First-principles data

compound; case; theory; remark; result
decomposition of adsorbed Mo(acac)3 to adsorbed Mo(acac)2 and adsorbed acetylacetonate on the molybdenum (110) surface precovered with 24.0 boron atoms per square nanometer; 1.75 nm² cell, acac: acetylacetonate; RPBE//rev-vdW-DF2; "the search may have missed a lower arrangement of the layer; DFT didn't follow the whole path"; transition-state energy relative to the gas-phase reactant 0.93 eV
dissociation of adsorbed SiH3CH3 into adsorbed CH3 and SiH3 on Si-terminated CoSi2(111) with 5.4 preadsorbed Co atoms per nm²; 1.12 nm² cell; RPBE//rev-vdW-DF2; only an estimate, as no saddle converged; transition-state energy relative to the gas-phase reactant -0.20 eV
reaction CH3OH* → CH3* + OH* on Ir(211) precovered with 1.6 hfac per nm²; 1.82 nm² cell, hfac: hexafluoroacetylacetonate; rev-vdW-DF2; "this method missed its lab check on clean surfaces' barriers; any barrier to entering the layer is left out"; transition-state energy relative to the gas-phase reactant 0.11 eV
the reaction CH3OH* → CH3O* + H* on Rh(211) precovered with 5.6 Cl per nm²; 1.07 nm² cell; rev-vdW-DF2; "this method missed its lab check on clean surfaces' barriers; any barrier to entering the layer is left out"; transition-state energy relative to the gas-phase reactant 0.19 eV
SiCl3I* → SiCl3* + I* on the Si-terminated Mo5Si3(110) surface; -; RPBE//rev-vdW-DF2; -; transition-state energy relative to the gas-phase reactant 0.55 eV
SiH4(ads) → SiH3(ads) + H(ads) on WSi2(112) (tetragonal, Si termination, Cl precoverage 8.0 nm⁻²); 1.24 nm² cell; rev-vdW-DF2; "this method missed its lab check on clean surfaces' barriers; the layer has a lower arrangement that the search missed; the surface itself rearranges; counts from the reactant's rearranged layer; may include a further rebuilding of the surface"; "transition-state energy relative to the gas-phase reactant 1.45 eV; ETS(covered) − ETS(clean), both relative to the gas phase 1.22 eV"
Cu(acac)2* → Cu(CH3C(O)CHC(CH2)O)(acac)* + H* (acac = acetylacetonate) on the Al-terminated θ-CuAl2(001) face with a preadsorbed CH3CH(CH2)CH3 layer of 2.7 per nm²; 1.83 nm² cell, acac: acetylacetonate; r²SCAN+rVV10//rev-vdW-DF2; "the same calculation in rev-vdW-DF2 missed its lab check on clean surfaces' barriers; the surface itself rearranges; the layer rearranges into a higher form than its reference, and a lower one may exist; the search may have missed a lower arrangement of the layer"; transition-state energy relative to the gas-phase reactant -3.72 eV
hydrogen loss from adsorbed SiH3N(CH3)2 (SiH3N(CH3)2* → SiH2N(CH3)2* + H*) on the Si-terminated C54-TiSi2(111) slab carrying 8.8 preadsorbed CH3/nm²; 1.36 nm² cell; r²SCAN+rVV10//rev-vdW-DF2; "the same calculation in rev-vdW-DF2 missed its lab check on clean surfaces' barriers; the barrier may be far too high, as the path may not begin at the reactant's lowest pose; the surface itself rearranges; the layer rearranges into a higher form than its reference, and a lower one may exist; may include a further rebuilding of the surface"; transition-state energy relative to the gas-phase reactant 0.64 eV